Computed values

Within DFT-HSE06, ScSrAs (space group P4/nmm) is found to have a volume of 29.6 Å³ per atom. Within DFT-PBEsol, CsBrCl2 (space group R-3m) is found to have a volume of 32.1 Å³ per atom. ordered In0.5Al0.5Sb (space group R3m) was studied in optPBE-vdW, where its volume equals 33.6 Å³ per atom. Within SevenNet-l3i5 (machine-learned potential), Cs3SO4F (space group P-43m) is found to have a volume of 24.2 Å³ per atom. Within DFT-r2SCAN, ordered AlAs0.5Sb0.5 (space group P-4m2) is found to have a volume of 26.1 Å³ per atom. Within DFT (LDA), Ti4N3O (space group Cmmm) is found to have a volume of 9.2 Å³ per atom. Within SCAN, GaAlAsSb (space group Pmm2) is found to have a volume of 25.7 Å³ per atom. Within DFT-PBEsol, CuGe2Sb2As (space group Cm) is found to have a volume of 25.3 Å³ per atom.